Simulation summary

When TiTa2Nb5C4 (P3m1) is calculated with DFT-HSE06, the near-Fermi-level density of states (DOS, window half-width ≈ 0.4 eV) is 0.339 states/eV per atom.
When In6CPN (P-1) is calculated with DFT-HSE06, the near-Fermi-level density of states (DOS, window half-width ≈ 0.4 eV) is 0.196 states/eV per atom.
When Ta substituting for Y in Y3AlO (Pm-3m) (1 in 24) is calculated with r²SCAN+D3(BJ)-ATM, the near-Fermi-level density of states (DOS, window half-width ≈ 0.4 eV) is 0.545 states/eV per atom.
When a phosphorus-on-arsenic substitution in Sc2Pt8As (P4/mmm) (sublattice concentration 1/4) is calculated with DFT-HSE06, the near-Fermi-level density of states (DOS, window half-width ≈ 0.4 eV) is 0.297 states/eV per atom.
We ran DFT-PBEsol on a neutral phosphorus-site vacancy (site 5 of 6) in GaB2P3 (P3m1) (48-atom host supercell) and found that its near-Fermi-level density of states (DOS, window half-width ≈ 0.4 eV) is 0.079 states/eV per atom.
We ran DFT-HSE06 on a neutral Ge vacancy in Ti6PtGe2 (P-62m) (27-atom cell) and found that its near-Fermi-level density of states (DOS, window half-width ≈ 0.4 eV) is 0.741 states/eV per atom.
We ran r²SCAN+SOC on Sc2ZrAl5 (I4/mmm) and found that its near-Fermi-level density of states (DOS, window half-width ≈ 0.4 eV) is 0.477 states/eV per atom.
We ran r²SCAN+SOC on a zinc-on-germanium substitution in WGe2 (I4/mmm) (sublattice concentration 1/18) and found that its near-Fermi-level density of states (DOS, window half-width ≈ 0.4 eV) is 0.271 states/eV per atom.
We ran DFT-r2SCAN on Ir3B2 (Fdd2) and found that its near-Fermi-level density of states (DOS, window half-width ≈ 0.4 eV) is 0.533 states/eV per atom.
We ran optB88-vdW on a germanium-on-gallium substitution (site 3 of 3) in Ba2Pt3PdGa4 (C222) (sublattice concentration 1/12) and found that its near-Fermi-level density of states (DOS, window half-width ≈ 0.4 eV) is 0.542 states/eV per atom.
We ran DFT-PBEsol on Mg14YMn (P-6m2) and found that its near-Fermi-level density of states (DOS, window half-width ≈ 0.4 eV) is 0.569 states/eV per atom, its DOS spin polarization near E_F is -17.73 % and its largest local magnetic moment (spin contribution) is 4.010 μB.
When a phosphorus-on-nitrogen substitution (site 1 of 4) in TiNbW4N6 (Pmm2) (sublattice concentration 1/12) is calculated with v2-sregTM, the near-Fermi-level density of states (DOS, window half-width ≈ 0.4 eV) is 0.417 states/eV per atom.
When Ga substituting for Pt in L12 Pt3Ag (Pm-3m) (3.7% Ga) is calculated with OFR2, the near-Fermi-level density of states (DOS, window half-width ≈ 0.4 eV) is 0.809 states/eV per atom.
We ran DFT-r2SCAN on Ba2Sr2Au2O (I4/mmm) and found that its near-Fermi-level density of states (DOS, window half-width ≈ 0.4 eV) is 0.604 states/eV per atom.
We ran DFT-r2SCAN on Zr4Cu3AuAlGa3 (R3m) and found that its near-Fermi-level density of states (DOS, window half-width ≈ 0.4 eV) is 0.212 states/eV per atom, its Voigt–Reuss–Hill shear modulus is 62.30 GPa, its aggregate Young's modulus Y (VRH) is 159.8 GPa, its ΔH_mix relative to Zr4Au4AlGa3 (P-43m) and Zr4Cu4AlGa3 (P-43m) is 11.01 meV per atom, its ν (Hill average) is 0.282 and its polycrystalline longitudinal sound velocity is 5.264 km s⁻¹.
When a neutral scandium antisite on the hafnium site (site 2 of 2) in Sc2Hf3NbN6 (C2/m) (36-atom host supercell) is calculated with DFT-HSE06, the near-Fermi-level density of states (DOS, window half-width ≈ 0.4 eV) is 0.214 states/eV per atom.
We ran DFT-r2SCAN on a bismuth-on-sulfur substitution (site 1 of 2) in TaS2 (R-3m) (sublattice concentration 1/16) and found that its near-Fermi-level density of states (DOS, window half-width ≈ 0.4 eV) is 0.464 states/eV per atom.
We ran DFT-PBEsol on Pd4Au2Cu5 (C2/m) and found that its near-Fermi-level density of states (DOS, window half-width ≈ 0.4 eV) is 0.451 states/eV per atom, its Voigt–Reuss–Hill shear modulus is 48.93 GPa, its aggregate Young's modulus Y (VRH) is 134.7 GPa, its ν (Hill average) is 0.377, its polycrystalline longitudinal sound velocity is 4.431 km s⁻¹ and its v_t (polycrystal) is 1.971 km s⁻¹.
We ran DFT-r2SCAN on a neutral Co vacancy (site 3 of 13) in Co13Pd (Cm) (42-atom cell) and found that its near-Fermi-level density of states (DOS, window half-width ≈ 0.4 eV) is 0.844 states/eV per atom, its DOS spin polarization near E_F is -69.12 %, its total magnetic moment per cell is 69.96 μB and its largest local magnetic moment (spin contribution) is 1.979 μB.
We ran DFT-r2SCAN on PtPdNi2 (P4mm) and found that its near-Fermi-level density of states (DOS, window half-width ≈ 0.4 eV) is 1.041 states/eV per atom, its DOS spin polarization near E_F is -55.40 % and its largest local magnetic moment (spin contribution) is 0.901 μB.
When a bismuth-on-silicon substitution in Ti2CSi MAX phase (sublattice concentration 1/8) is calculated with mTASK, the near-Fermi-level density of states (DOS, window half-width ≈ 0.4 eV) is 0.351 states/eV per atom.
We ran DFT-r2SCAN on a nickel-on-iron substitution in cubic perovskite BaFeO3 (sublattice concentration 1/7) (remark: doubtful: the cells may differ in a second way, such as a distortion that only some of them made, so their differences needn't come from the stated change) and found that its near-Fermi-level density of states (DOS, window half-width ≈ 0.4 eV) is 0.127 states/eV per atom, its DOS spin polarization near E_F is 53.25 % and its largest local magnetic moment (spin contribution) is 3.060 μB.
When Co2FeGe (Pm-3m) is calculated with DFT-PBEsol, the near-Fermi-level density of states (DOS, window half-width ≈ 0.4 eV) is 0.921 states/eV per atom and the largest local magnetic moment (spin contribution) is 2.812 μB.
When Au5AgSi (P4/mmm) is calculated with TM, the near-Fermi-level density of states (DOS, window half-width ≈ 0.4 eV) is 0.305 states/eV per atom.
We ran LDA+SOC on Hf5Si3 (P63/mcm) and found that its near-Fermi-level density of states (DOS, window half-width ≈ 0.4 eV) is 0.520 states/eV per atom.
We ran DFT-PBEsol on Sc6ZnCd4Si (Amm2) and found that its near-Fermi-level density of states (DOS, window half-width ≈ 0.4 eV) is 0.815 states/eV per atom and its ΔH_mix relative to Sc6Zn5Si (Cmmm) and Sc6Cd5Si (Cmmm) is 18.25 meV per atom.
We ran DFT (LDA) on BaNi4O8 (R-3m) and found that its near-Fermi-level density of states (DOS, window half-width ≈ 0.4 eV) is 0.742 states/eV per atom, its DOS spin polarization near E_F is 41.77 % and its largest local magnetic moment (spin contribution) is 0.539 μB.
We ran DFT-r2SCAN on an arsenic-on-germanium substitution in CaAl3Ge (P1) (11.1% As doping) and found that its near-Fermi-level density of states (DOS, window half-width ≈ 0.4 eV) is 0.389 states/eV per atom.
We ran HSE12s on a neutral zinc-site vacancy (site 1 of 4) in Ca3LaZn8 (P3) (36-atom host supercell) and found that its near-Fermi-level density of states (DOS, window half-width ≈ 0.4 eV) is 0.438 states/eV per atom.
When Sn4S3Se2Te3 (P3m1) is calculated with r²SCAN+D3(BJ), the near-Fermi-level density of states (DOS, window half-width ≈ 0.4 eV) is 0.224 states/eV per atom.
When SrAuZn2Ga (I4mm) is calculated with DFT-r2SCAN, the near-Fermi-level density of states (DOS, window half-width ≈ 0.4 eV) is 0.434 states/eV per atom.
When a neutral lanthanum-site vacancy in MgLa2MoO6 (R-3) (30-atom host supercell) is calculated with DFT-PBEsol, the near-Fermi-level density of states (DOS, window half-width ≈ 0.4 eV) is 0.367 states/eV per atom, the DOS spin polarization near E_F is 63.41 %, the total magnetic moment per cell is 3 μB and the largest local magnetic moment (spin contribution) is 0.768 μB.